Simulation summary

[RPBE//rev-vdW-DF2] Ru(CH3NC(CH3)NCH2)(Me-amd) adsorbed on Ru(0001), Me-amd: N,N'-dimethylacetamidinate (remark: the same calculation in rev-vdW-DF2 missed its lab check): formation energy (against Ru(s), CH4(g), NH3(g) and H2(g)) = 11.91 eV
[r2SCAN+rVV10//rev-vdW-DF2] SiH₃SiH₂ on O/Mo(110) at an O precoverage of 10.7 atoms/nm², cell cross-section 1.12 nm^2 (remark: the same calculation in rev-vdW-DF2 missed its lab check on clean surfaces; the layer rearranges into a higher form than its reference, and a lower one may exist; an adsorbed state may be short-lived; the layer has a lower arrangement that the search missed): formation energy (against SiH4(g) and H2(g)) = -1.85 eV, change in adsorption energy from the clean surface (positive if weaker) = 0.62 eV
[RPBE//rev-vdW-DF2] CH₂CH(ads) on CH-precovered Ir(111) with a CH areal density of 7.8 × 10^14 cm⁻², cell cross-section 1.03 nm^2 (remark: the same calculation in rev-vdW-DF2 missed its lab check on clean surfaces): formation energy (against CH4(g) and H2(g)) = 2.71 eV
[HSE06 (relaxed in HSE06)] H interstitial in amorphous InGaZnO₄ (cooling rate 270 K/ps), mean over sites, Fermi level at the conduction band minimum, against ½H₂ (remark: a learned potential made the glass; not checked against measurements; some of its traps are shallow in r2SCAN, and may ionise in a larger cell): formation energy (charge -1) = 0.34 eV
[rev-vdW-DF2] Rh(C₂H₄)Cl₂ adsorbate on Rh(111) (remark: this method missed its lab check): formation energy (against Rh(s), CH4(g), HCl(g) and H2(g)) = -0.13 eV